| formula | symmetry | theory | remark | result |
|---|---|---|---|---|
| CoNi3Si4 | R3 | r²SCAN | - | total DOS at the Fermi energy 0.212 states/eV per atom |
| Pb2FeTaO6 | P4/mmm | PET-OMat-S (machine-learned potential) | not the ground state | modulus of rigidity (Hill average) 78.19 GPa; polycrystalline Young's modulus (Hill) 201.7 GPa; elastic stiffness constant C11 309.4 GPa; elastic stiffness constant C12 101.0 GPa; elastic stiffness constant C13 97.70 GPa; elastic stiffness constant C33 237.4 GPa |